Calculated properties

According to PBEsol, Ag2SnTe3 [Imm2] has a density of states N(E) averaged over approximately EF ± 0.2 eV of 0.154 states/eV per atom.

According to PBEsol, the (100) surface of CoNi2Si6 [Immm] (5.7 Å film) (remark: doubtful) has a density of states N(E) averaged over approximately EF ± 0.2 eV of 0.506 states/eV per atom.